## orthorhombic FeVB$_{3}$ (Cmcm)
DFT-PBE results
net magnetic moment: 0.00 μB per atom

## CuAlS2 (F-43m)
DFT (r2SCAN) results
density: 3.48 g/cm³
energy above competing phases: 130 meV/atom
cohesive energy: 4.19 eV/atom
experiment: CuAlS2 (chalcopyrite, I-42d): density = 3.47 g/cm³